Calculated properties

Crystal  Space group  Functional  Remark  Net magnetic moment [μB per atom]
PtZnSi  F$\bar{4}$3m, No. 216  DFT-r2SCAN  -  0.00
MgCu2-type SrAl2  Fd-3m  DFT-r2SCAN  -  0.00
Sc$_{6}$Hf$_{2}$N$_{7}$  P$\bar{3}$m1, No. 164  DFT-r2SCAN  -  0.00
La$_{17}$PaZn$_{18}$Si$_{18}$  P$\bar{6}$2m, No. 189  DFT-r2SCAN  -  0.00
Pt$_{2}$OS  P$\bar{4}$m2, No. 115  HSEsol  -  0.00
Mg$_{2}$Zn$_{3}$TeS$_{4}$  R3m, No. 160  DFT-r2SCAN  -  0.00
MnHfMoO$_{7}$  P$\bar{3}$, No. 147  r²SCAN+U+rVV10  the magnetic order is undecided  0.30
Mg$_{8}$TiHg$_{7}$  I4/mmm, No. 139  DFT-r2SCAN  -  0.00
RuIrTe$_{4}$  P2$_{1}$/c, No. 14  r²SCAN+rVV10  -  0.00
CaZrS$_{3}$  R$\bar{3}$, No. 148  r²SCAN+rVV10  -  0.00
Sn3Ta2S4  R-3m  vdW-DF3-opt2  -  0.00
KDySe$_{2}$  R$\bar{3}$m, No. 166  DFT-HSE06  4f moments left out  0.00
CaSnTe$_{2}$  P$\bar{3}$m1, No. 164  HSE06+D3  -  0.00
Ti7In2SnB6N2  P3m1  DFT-r2SCAN  -  0.00
AcNi$_{2}$Sb$_{2}$  P4mm, No. 99  DFT-r2SCAN  -  0.00
MgGe$_{2}$O$_{5}$  Cmcm, No. 63  DFT-HSE06  -  0.00
MoCr2C2  Cmcm  DFT-r2SCAN  -  0.00
RbSbS$_{3}$  Pbcm, No. 57  r²SCAN+rVV10  -  0.00
ThMgAl$_{48}$Si$_{10}$  P4/m, No. 83  DFT-r2SCAN  -  0.00
ReSb$_{5}$O$_{12}$(SO$_{4}$)$_{4}$  R3, No. 146  r²SCAN+rVV10  -  0.00
Ir$_{3}$Si$_{2}$  P$\bar{3}$m1, No. 164  DFT-r2SCAN  -  0.00
Sc$_{27}$GeN$_{25}$  P4mm, No. 99  DFT-r2SCAN  -  0.00
MgTi$_{4}$C$_{2}$N$_{3}$  R$\bar{3}$m, No. 166  DFT-r2SCAN  -  0.00
KTlYInSe4  P2/m  DFT-r2SCAN  -  0.00